DFT results

We ran PBE+D3(BJ) on the point defect Va_Bi[0] in BiF5 (space group I4/m) (Bi-rich environment, 24 atoms per supercell) and found that its formation enthalpy is 11.57 eV.

When W2TiVO8 (space group Immm) is calculated with DFT (PBE) (remark: not the ground state), the mean density of states in a window of roughly ±0.4 eV centred on E_F is 0.386 states/eV per atom, the spin polarisation in the vicinity of the Fermi level is 21.84 % and the max. atomic spin moment m_s is 1.325 μB.

When the (11-20) surface plane of merenskyite (PdTe2) (d_slab = 6.1 Å) is calculated with DFT (r2SCAN) (remark: doubtful: it includes the strain energy of another functional's geometry), the γ_surf is 0.59 J/m2.

When the (11-20) surface plane of ordered Ga0.5Al0.5N (space group R3m) (d_slab = 6.3 Å) is calculated with hybrid DFT (HSE06), the theoretical lowest direct band-gap energy E_dir is 3.360 eV.

We ran MACE-MPA-0 (machine-learned potential) on the (010) surface plane of PdIn2 (space group I4/mmm) (d_slab = 9.1 Å) and found that its γ_surf is 0.52 J/m2.

We ran DFT (PBE) on the point defect Va_W[0] in WB4 (space group Immm) (40-atom supercell at +1.5% (001) epitaxial strain) and found that its mean density of states in a window of roughly ±0.4 eV centred on E_F is 0.192 states/eV per atom.

We ran MACE-MPA-0+D3(BJ) (machine-learned potential) on CdZnSiO4 (space group I212121) and found that its B_0 is 104 GPa.

We ran HSE06+D3(BJ) on the point defect Va_Si[0] (site 3 of 4) in ordered Sn0.2Si0.8C (space group Cm) (30-atom supercell) and found that its theoretical energy gap between occupied and unoccupied states is 0.962 eV and its max. atomic spin moment m_s is 0.367 μB.

We ran DFT (PBE) on PbCaO2 (space group Pmma) and found that its cell parameter a is 4.916 Å, its b is 4.993 Å, its lattice constant c is 5.466 Å, its volumetric mass density is 6.914 g/cm3, its mean nearest-neighbour distance is 2.320 Å and its shortest interatomic distance is 2.281 Å.

We ran PBE+D3(BJ) on the point defect Va_As[0] in zinc-blende InAs (In-rich environment, 32 atoms per supercell) (remark: doubtful: it includes the strain energy of another functional's geometry) and found that its formation enthalpy is 2.11 eV.

We ran GFN1-xTB (tight binding) on B6N3As2P (space group P31m) and found that its V/N is 9.5 A^3/atom.

We ran DFT (PBE) on CsRbH4P2O8 (space group Pm) and found that its avg. distance from Cs to its 17 NNs is 3.357 Å and its avg. distance from Rb to its 17 NNs is 3.367 Å.